| Crystal | Space group | System | Functional | Remark | Result |
|---|---|---|---|---|---|
| monoclinic SnSiO4 | Pc | +3% uniaxial strain along [010] | PBE+D3(BJ)+SOC | doubtful | hole effective mass (harmonic mean over directions) 4.481 m_e |
| rhombohedral InScO3 | R32 | - | r²SCAN | - | hole effective mass (harmonic mean over directions) 1.413 m_e; isotropic shear modulus μ (Hill approximation) 75.48 GPa; E_VRH 199.2 GPa; elastic stiffness c11 308.1 GPa; elastic stiffness c12 157.7 GPa |